Within r²SCAN, SrCaTiMnO6 (Pmmm) is found to have a magnetic moment of 0.30 μ_B/atom.
Within LDA, the (100) CoPdGe surface (P4/nmm) (8.9 Å thin film) is found to have a magnetic moment of 0.19 μ_B/atom.
Within LDA, a (110)-oriented film of VCoSi (≈12-Å-thick layer with the outermost Si substituted by Ga, indices in the ordered crystal's lattice basis) is found to have a magnetic moment of 0.00 μ_B/atom.
Within LDA, the (11-20) AgCrSeTe surface (R3m) (5.6 Å thin film) is found to have a magnetic moment of 0.75 μ_B/atom.
Within rev-vdW-DF2, TiCrS4 (P2/m) is found to have a magnetic moment of 0.35 μ_B/atom.
The (110) surface of B2 CoFe (Pm-3m) (7.9 Å film) was studied in GGA-PBE, where its magnetic moment equals 2.24 μ_B/atom.
Within LDA, CdNiO2 (P3m1) is found to have a magnetic moment of 0.47 μ_B/atom.
SmScCo4 (F-43m) was studied in r²SCAN, where its magnetic moment equals 1.68 μ_B/atom.
The (110) surface of bcc Fe (Im-3m) (9.8 Å film) was studied in GGA-PBE, where its magnetic moment equals 2.24 μ_B/atom.
manganese ditelluride (Pa-3) was studied in GGA-PBE, where its magnetic moment equals 1.07 μ_B/atom.
Within WC, the (111) L12 Ni3Pd surface (Pm-3m) (8.4 Å thin film) is found to have a magnetic moment of 0.62 μ_B/atom.
Fe3NiB2 (Fmm2) was studied in LDA, where its magnetic moment equals 0.91 μ_B/atom.